crystal & case & functional & remark & angle of the mode eigenvector to the crystallographic c axis at the defect's boron atom [°] \\
\hline
GaN & complex of a vacancy on the Ga sublattice and a B substitutional on Ga, charge -1, C1 symmetry, local vibrational mode: the 2nd highest of 6 found about its light atoms & DFT (r2SCAN) & may lie within the host's longitudinal optical band & 34 \\